Computed values

## two-atom system of uncharged Be and Sn in free space, pair energy minus the sum of the isolated-atom energies, lowest state found
scalar-relativistic CCSD(T) results
remark: not checked against measurements
V(r = 1.5 Å): 6.460 eV
V(r = 1.6 Å): 4.006 eV
V(r = 1.8 Å): 1.088 eV
V(r = 2 Å): -0.307 eV
V(r = 2.2 Å): -0.926 eV

## two-atom system of uncharged Co and Zr in free space, pair energy minus the sum of the isolated-atom energies, lowest state found
scalar-relativistic MP2 results
remark: not checked against measurements; far from CCSD(T), as second order isn't enough
V(r = 1.3 Å): 11.75 eV
V(r = 1.4 Å): 2.143 eV
V(r = 1.5 Å): -3.015 eV
V(r = 1.6 Å): -4.858 eV

## Mg + Mg system (two neutral atoms in free space), pair energy minus the sum of the isolated-atom energies, lowest state found
scalar-relativistic MP2 results
remark: not checked against measurements
V(r = 0.35 Å): 972.4 eV
V(r = 0.4 Å): 698.0 eV
V(r = 0.45 Å): 521.1 eV
V(r = 0.5 Å): 404.5 eV
V(r = 0.6 Å): 267.9 eV
V(r = 0.7 Å): 162.8 eV

## two-atom system of uncharged Br and Tc in free space, pair energy minus the sum of the isolated-atom energies, lowest state found
scalar-relativistic Hartree-Fock results
remark: not checked against measurements
V(r = 2.2 Å): -1.883 eV

## two-atom system of uncharged F and Pb in free space, pair energy minus the sum of the isolated-atom energies, lowest state found
scalar-relativistic CCSD(T) results
remark: not checked against measurements; lacks spin-orbit coupling, which matters here
V(r = 1.5 Å): 2.977 eV
V(r = 1.6 Å): -0.532 eV
V(r = 1.8 Å): -3.780 eV

## two-atom system of uncharged Rb and Pb in free space, pair energy minus the sum of the isolated-atom energies, lowest state found
scalar-relativistic MP2 results
remark: not checked against measurements; lacks spin-orbit coupling, which matters here
V(r = 1.1 Å): 183.9 eV
V(r = 1.2 Å): 123.9 eV
V(r = 1.3 Å): 85.06 eV
V(r = 1.4 Å): 59.17 eV
V(r = 1.5 Å): 41.53 eV
V(r = 1.6 Å): 29.33 eV

## two-atom system of uncharged H and Ar in free space, pair energy minus the sum of the isolated-atom energies, lowest state found
scalar-relativistic CCSD(T) results
remark: not checked against measurements
V(r = 0.25 Å): 313.4 eV
V(r = 0.3 Å): 224.4 eV
V(r = 0.35 Å): 165.0 eV
V(r = 0.4 Å): 122.8 eV
V(r = 0.45 Å): 91.98 eV
V(r = 0.5 Å): 69.21 eV

## two-atom system of uncharged Ba and Bi in free space, pair energy minus the sum of the isolated-atom energies, lowest state found
scalar-relativistic PBE0 results
remark: not checked against measurements
V(r = 0.9 Å): 625.4 eV
V(r = 1 Å): 402.4 eV
V(r = 1.1 Å): 265.3 eV

## two-atom system of uncharged N and Si in free space, pair energy minus the sum of the isolated-atom energies, lowest state found
scalar-relativistic CCSD(T) results
remark: not checked against measurements
V(r = 0.1 Å): 7483.9 eV
V(r = 0.125 Å): 5257.4 eV
V(r = 0.2 Å): 2360.7 eV
V(r = 0.25 Å): 1542.3 eV
V(r = 0.3 Å): 1040.3 eV
V(r = 0.35 Å): 717.9 eV

## two-atom system of uncharged Lu and Ir in free space, pair energy minus the sum of the isolated-atom energies, lowest state found
scalar-relativistic ωB97M-V results
remark: not checked against measurements; lacks spin-orbit coupling, which matters here
V(r = 1.8 Å): -0.278 eV
V(r = 2 Å): -3.283 eV

## two-atom system of uncharged Li and Ta in free space, pair energy minus the sum of the isolated-atom energies, lowest state found
scalar-relativistic CCSD(T) results
remark: not checked against measurements
V(r = 0.4 Å): 686.1 eV
V(r = 0.45 Å): 492.0 eV
V(r = 0.5 Å): 359.3 eV
V(r = 0.6 Å): 202.3 eV

## two-atom system of uncharged Re and Pt in free space, pair energy minus the sum of the isolated-atom energies, lowest state found
scalar-relativistic PBE0 results
remark: not checked against measurements
V(r = 1 Å): 303.8 eV

## two-atom system of uncharged Mg and S in free space, pair energy minus the sum of the isolated-atom energies, lowest state found
scalar-relativistic r2SCAN results
remark: not checked against measurements
V(r = 0.9 Å): 72.77 eV
V(r = 1 Å): 49.35 eV
V(r = 1.1 Å): 34.14 eV
V(r = 1.2 Å): 23.54 eV
V(r = 1.3 Å): 15.72 eV
V(r = 1.4 Å): 9.839 eV

## two-atom system of uncharged Ne and Ir in free space, pair energy minus the sum of the isolated-atom energies, lowest state found
scalar-relativistic LDA results
remark: not checked against measurements
V(r = 0.25 Å): 7356.8 eV
V(r = 0.3 Å): 4704.8 eV
V(r = 0.35 Å): 3138.9 eV
V(r = 0.4 Å): 2180.6 eV
V(r = 0.45 Å): 1559.2 eV
V(r = 0.5 Å): 1132.5 eV

## two-atom system of uncharged Mg and Sr in free space, pair energy minus the sum of the isolated-atom energies, lowest state found
scalar-relativistic CCSD(T) results
remark: not checked against measurements
V(r = 2.2 Å): 4.185 eV
V(r = 2.4 Å): 2.866 eV
V(r = 2.6 Å): 1.881 eV
V(r = 2.8 Å): 1.142 eV
V(r = 3 Å): 0.658 eV
V(r = 3.25 Å): 0.299 eV

## an isolated pair of neutral Li and I atoms, lowest electronic state found, relative to the separate atoms
scalar-relativistic MP2 results
remark: not checked against measurements; less sure, as one determinant describes the pair poorly
V(r = 0.125 Å): 7309.7 eV

## two-atom system of uncharged Mg and K in free space, pair energy minus the sum of the isolated-atom energies, lowest state found
scalar-relativistic LDA results
remark: not checked against measurements
V(r = 0.4 Å): 1087.3 eV
V(r = 0.45 Å): 795.4 eV
V(r = 0.5 Å): 585.5 eV
V(r = 0.6 Å): 337.1 eV
V(r = 0.7 Å): 210.1 eV
V(r = 0.8 Å): 140.5 eV

## two-atom system of uncharged As and Rb in free space, pair energy minus the sum of the isolated-atom energies, lowest state found
scalar-relativistic CCSD(T) results
remark: not checked against measurements
V(r = 1.5 Å): 22.16 eV
V(r = 1.6 Å): 15.17 eV
V(r = 1.8 Å): 7.255 eV
V(r = 2 Å): 3.553 eV
V(r = 2.2 Å): 1.766 eV
V(r = 2.4 Å): 0.601 eV

## two-atom system of uncharged Be and Hf in free space, pair energy minus the sum of the isolated-atom energies, lowest state found
scalar-relativistic r2SCAN results
remark: not checked against measurements; lacks spin-orbit coupling, which matters here
V(r = 0.7 Å): 155.5 eV
V(r = 0.8 Å): 95.30 eV
V(r = 0.9 Å): 58.75 eV
V(r = 1 Å): 36.41 eV
V(r = 1.1 Å): 22.84 eV
V(r = 1.2 Å): 14.63 eV

## an isolated pair of neutral As and Tc atoms, lowest electronic state found, relative to the separate atoms
scalar-relativistic ωB97M-V results
remark: not checked against measurements
V(r = 2.2 Å): -2.261 eV

## an isolated pair of neutral He and Ar atoms, lowest electronic state found, relative to the separate atoms
scalar-relativistic CCSD(T) results
remark: the same calculation in r2SCAN missed its lab check on noble gases' repulsion below 80 eV
V(r = 0.25 Å): 623.1 eV
V(r = 0.3 Å): 440.5 eV
V(r = 0.35 Å): 317.7 eV
V(r = 0.4 Å): 232.2 eV
V(r = 0.45 Å): 172.0 eV
V(r = 0.5 Å): 129.3 eV

## two-atom system of uncharged Xe and Lu in free space, pair energy minus the sum of the isolated-atom energies, lowest state found
scalar-relativistic MP2 results
remark: not checked against measurements
V(r = 2.2 Å): 4.402 eV
V(r = 2.4 Å): 2.421 eV
V(r = 2.6 Å): 1.261 eV
V(r = 2.8 Å): 0.645 eV

## an isolated pair of neutral Mo and Sb atoms, lowest electronic state found, relative to the separate atoms
scalar-relativistic PBE0 results
remark: not checked against measurements
V(r = 1.4 Å): 50.20 eV
V(r = 1.5 Å): 33.32 eV
V(r = 1.6 Å): 21.86 eV
V(r = 1.8 Å): 7.783 eV
V(r = 2 Å): 1.567 eV
V(r = 2.2 Å): -0.941 eV

## an isolated pair of neutral Ti and Zr atoms, lowest electronic state found, relative to the separate atoms
scalar-relativistic LDA results
remark: not checked against measurements
V(r = 2 Å): -4.598 eV